Simulation summary

compound	symmetry	system	functional	remark	result
rhombohedral bismuth telluride	R-3m, rhombohedral	argon in an interstitial position (Ar<sub>i</sub>)	hybrid DFT (HSE06)	a lower state may be missing; the carriers may be the host's own; a charge may not be stable; this method missed its lab check	highest stable charge 2 e; lowest stable charge 0.00 e
amorphous In-Ga-Zn-O (In:Ga:Zn = 1:2:1)	-	In atom (bonded to 6 O at 2.08 to 2.34 Å), pristine, quenched model 6	HSE06 on r2SCAN geometries	such values missed their lab check, which had only other elements; a learned potential made the glass	quadrupole coupling C_Q of ¹¹⁵In 219 MHz
amorphous In-Ga mixed oxide with a molar In-to-Ga ratio of 1:1	-	Ga atom (bonded to 4 O; to 5 O without the defect; 3.95 Å from the defect) at an O vacancy with one H 2.1 Å away (charge -1; as H on metal; the missing O was bonded to 2 In and 1 Ga; the metals nearest to the vacant site are Ga at 1.6 Å, In at 2.0 Å, In at 2.2 Å, In at 3.7 Å and Ga at 3.7 Å)	LAK on r2SCAN geometries	such values missed their lab check; a learned potential made the glass; it may ionize in a larger cell; metals trap two of the electrons, and in HSE06 such forms are almost never as stable as charge +1	quadrupole coupling C_Q of ⁷¹Ga 21.2 MHz
surface-hydroxylated m-HfO<sub>2</sub>(-111) (2.3 OH_t and 2.3 OH_br per nm²)	-	Zr atom (in C7H11NZr; bonded to N and 5 C, and to 4 O of the surface) of the adsorbed product of the step O-H* + O-Zr(C5H5)(NMe2)2* → (O)2Zr(C5H5)(NMe2)* + HNMe2 (earlier: ZrCp(NMe2)3 binds at O-H and loses NMe2 as HNMe2), adsorbate coverage of 0.76 per nm²	r2SCAN ΔSCF on r2SCAN+rVV10 geometries	its lab check passed, but had no case like this; its calibration, in a metal, may not carry over; the product may have lower forms; less sure for a transition metal in a compound	core-level Zr 3d5/2 binding energy (from the vacuum level of the adsorbate-free surface, calibrated to one measured line) 185.94 eV
bare TiN (100) substrate	-	Cl atom (bonded to Ti of the surface) of reacted SiMe2Cl2 (split into C2H6ClSi (on Ti) and Cl (on Ti)), adsorbate coverage of 0.86 per nm²	r2SCAN ΔSCF on r2SCAN+rVV10 geometries	its lab check passed, but had no case like this; other products may be lower	core-level Cl 2p3/2 binding energy (from the Fermi level, calibrated to one measured line) 198.07 eV
NbAl3	I4/mmm	D022 structure, in biaxial tension in (001), equal strains in the plane, free along its normal	RPBE	-	mean in-plane true stress (at 12% biaxial strain) 20.2 GPa; mean in-plane true stress (at 14% biaxial strain) 20.6 GPa; mean in-plane true stress (at 15% biaxial strain) 20.3 GPa; mean in-plane true stress (at 16% biaxial strain) 19.6 GPa
CH<sub>3</sub>CH<sub>2</sub>I* → CH<sub>3</sub>CHI* + H* on Ru(0001) precovered with 5.9 Cl/nm²	-	in-plane cell area 1.02 nm²	harmonic transition-state theory on optB88-vdW//rev-vdW-DF2	the same calculation in rev-vdW-DF2 missed its lab check on clean surfaces' barriers; the barrier may be too high, as the path starts above the reactants' lowest state	log10 of the forward rate constant in s⁻¹ (200 °C) 2.6; log10 of the forward rate constant in s⁻¹ (300 °C) 4.3; log10 of the forward rate constant in s⁻¹ (400 °C) 5.5; log10 of the backward rate constant in s⁻¹ (300 °C, per site at unit coverages) 7.6
O vacancy near the interface of SiO<sub>2</sub> on strain-relaxed Si<sub>0.25</sub>Ge<sub>0.75</sub>(001)	-	at a depth of 4.0 Å in amorphous SiO<sub>2</sub> from interface 1, 2-fold coordinated by Si	hybrid DFT (HSE06)	one site in one model; one charge is only metastable; this method missed its lab check; includes rebonding	mass-weighted displacement ΔQ between the charge states (+1/0) 12.9 amu^½ Å
sapphire (alumina)	-	aluminum-site lanthanum next to oxygen-site fluorine (La<sub>Al</sub>–F<sub>O</sub>), minimum-energy configuration at every charge state	DD-r2SCAN	not checked against measurements	relaxation volume (charge -1, Fermi level at the valence band top) 21.6 Å³; relaxation volume (charge -1, Fermi level at the conduction band bottom) 13.5 Å³; slope of the formation energy with tensile biaxial strain in the (001) plane (charge -1, Fermi level at the valence band top) -895 meV/%; slope of the formation energy with tensile strain under uniaxial stress along [100] (charge -1, Fermi level at the valence band top, minimum over orientations) -332 meV/%; slope of the formation energy with tensile strain under uniaxial stress along [100] (charge -1, Fermi level at the valence band top, maximum over orientations) -300 meV/%
MgSe<sub>8</sub>Zn<sub>7</sub>	F-43m, cubic	manganese in an interstitial position (Mn<sub>i</sub>), ordered alloy	DD-RSH-CAM	-	distance from the Mn atom to its nearest neighbour, Se (charge +2) 2.51 Å; distance from the Mn atom to its nearest neighbour, Se (charge +1) 2.49 Å
β-Si<sub>3</sub>N<sub>4</sub>(0001) terminated with 6.0 NH<sub>2</sub> and 6.0 NH groups per nm²	-	reaction N-H* + BF3 → N-BF2* + HF (first ligand exchange), in-plane supercell area of 1.50 nm²	HSE06-D3(BJ)//r2SCAN+rVV10 with a ωB97M-V cluster correction	r2SCAN+rVV10 missed its lab check on barriers; a lower path may exist	activation barrier (from the adsorbed state) 1.73 eV; transition-state energy (relative to the separated reactants) 0.31 eV; reverse barrier (from the adsorbed products) 0.49 eV
HCl-modified wurtzite ZnO(10-10) (3.0 molecules/nm² adsorbed on the clean surface)	-	surface area of 1.34 nm² per cell	HSE06//r2SCAN+rVV10	-	shift of the vacuum level from the unmodified surface (against the potential deep in the slab) 0.51 eV
a single Au adatom on monolayer 1T-SnS2	-	-	DFT (PBEsol)	the same calculation in r2SCAN+rVV10 missed its lab check on barriers	hopping diffusion barrier in the easiest direction 0.643 eV
amorphous Ga-Zn mixed oxide with a molar Ga-to-Zn ratio of 1:5	-	O atom (neighbours Zn at 1.93 Å (which has 4 O), Zn at 1.98 Å (4 O), Zn at 1.99 Å (3 O), Zn at 2.23 Å (4 O); 3.94 Å from the defect) at an O vacancy (charge +2; the missing O was bonded to 4 Zn; nearest metals Zn at 2.0 Å, Zn at 2.2 Å, Zn at 2.6 Å, Zn at 2.9 Å and Zn at 3.3 Å), 1 eV smearing, energy calibration from the experimental ZnO peak position	r2SCAN with a full core hole	not checked against measurements; a learned potential made the glass	peak cross-section of the O K-edge absorption (1st of 5 peaks) 1.20 Mb; peak cross-section of the O K-edge absorption (2nd of 5 peaks) 0.68 Mb; peak cross-section of the O K-edge absorption (3rd of 5 peaks) 0.64 Mb; peak cross-section of the O K-edge absorption (4th of 5 peaks) 0.50 Mb; peak cross-section of the O K-edge absorption (5th of 5 peaks) 0.52 Mb
Ni3Sn4	C2/m	-	r2SCAN+SOC	not checked against measurements	product ρλ of resistivity and mean free path (constant mean free path, xx, along a) 20.8 ×10⁻¹⁶ Ω m²; product ρλ of resistivity and mean free path (constant mean free path, yy, along b) 10.4 ×10⁻¹⁶ Ω m²; product ρλ of resistivity and mean free path (constant mean free path, zz) 17.4 ×10⁻¹⁶ Ω m²; product ρλ of resistivity and mean free path (constant mean free path, xz) 4.88 ×10⁻¹⁶ Ω m²; product ρλ of resistivity and mean free path (constant mean free path, averaged over directions) 14.3 ×10⁻¹⁶ Ω m²
Si (silicon)	-	oxygen in an interstitial position next to substitutional selenium (O<sub>i</sub>–Se<sub>Si</sub>), charge +1, spin 1/2, about Cs symmetry, nucleus: Si with 4 Si at 2.35 to 2.36 Å, 5.83 Å from the atom with the most spin, mean of 2 alike	hybrid DFT (HSE06)	probably depends on the cell's size; the isotropic part lacks core polarization	isotropic ²⁹Si hyperfine coupling a -18.4 MHz; axial ²⁹Si hyperfine coupling b (A∥ = a + 2b) -0.59 MHz
BN	F-43m	Fe on B's site, net spin 5 μB at charge 0 and 4 μB at charge -1	r2SCAN + one-dimensional multiphonon theory with HSE06 coupling	other routes probably dominate; such values missed their lab check badly, and real capture can be far faster	direct multiphonon capture cross-section at 300 K (electron capture at charge 0) 9.2e-24 cm²
HfB<sub>2</sub> (hafnium diboride)	P6/mmm, hexagonal	hydrogen in an interstitial position (H<sub>i</sub>), at 1 bar H<sub>2</sub>, assuming no compound formation	PBEsol on rescaled r2SCAN geometries	not checked against measurements	log10 of the solubility in H atoms per host atom (100 °C) -24.5; log10 of the solubility in H atoms per host atom (400 °C) -15.2; log10 of the solubility in H atoms per host atom (800 °C) -10.9
HfZrO<sub>4</sub> (HZO)	Pc, monoclinic	zirconium-site lanthanum next to oxygen-site carbon (La<sub>Zr</sub>–C<sub>O</sub>), atomically ordered alloy, global-minimum geometry for each charge state q	DFT (r2SCAN)	its two charges lie on unlike sites or axes; not checked against measurements	transition level above valence band (+1/0) 2.24 eV; pressure coefficient of the transition level's height above the valence band (+1/0) -2 meV/GPa; pressure coefficient of the transition level's depth below the conduction band (+1/0) 15 meV/GPa
GaAs (111)B (clean, 2x2 reconstruction)	-	reaction As4(g) → As4* (adsorption of a growth species), A = 1.66 nm² per surface cell	HSE06-D3(BJ)//r2SCAN+rVV10	not checked against measurements	adsorption energy (negative if bound) -0.97 eV
adsorbed In monomer on the clean (001) surface of beta-Mo<sub>2</sub>N	-	-	RPBE	the same calculation in r2SCAN+rVV10 missed its lab check on metal adatoms	adsorption energy from the free atom (negative if bound) -2.184 eV
cubic Y2O3	-	Mn-for-Y substitution, at the Y site with 6 O neighbors (average distance 2.28 Å), spin moment 4 μB in the +2 charge state and 3 μB in the +1 charge state	hybrid DFT (HSE06)	the same atoms are lower as another defect; the host also self-traps holes; such energies were too low in their lab check	vertical photoionization energy (hole release from charge +2) 1.70 eV
alpha-tellurium dioxide	-	tellurium-site silver (Ag<sub>Te</sub>)	r2SCAN with HSE06 band edges	less sure for a partly filled d or f shell; the host's gap may be too narrow	transition level above valence band (+1/-1) 1.20 eV; transition level below conduction band (+1/-1) 2.96 eV; transition level above valence band (-1/-2) 1.50 eV; transition level below conduction band (-1/-2) 2.66 eV; transition level above valence band (-2/-3) 2.13 eV; transition level below conduction band (-2/-3) 2.04 eV
amorphous In-Zn oxide (In:Zn = 1:1)	-	In atom (with a share of the trapped electrons; neighbours O at 2.13, 2.15, 2.23 and 2.28 Å; nearest metal Zn at 2.61 Å; 4.44 Å from the defect) at interstitial H (charge -1; as a hydroxyl; nearest metals Zn at 2.3 Å, In at 2.5 Å, Zn at 2.5 Å, Zn at 2.7 Å and In at 3.0 Å)	DFT (r2SCAN)	such values missed their lab check, which had only other elements; a learned potential made the glass; it may ionize in a larger cell; metals trap two of the electrons, and in HSE06 such forms are almost never as stable as charge +1; includes a lasting rearrangement of the glass	quadrupole coupling C_Q of ¹¹⁵In 260 MHz; field-gradient asymmetry η 0.63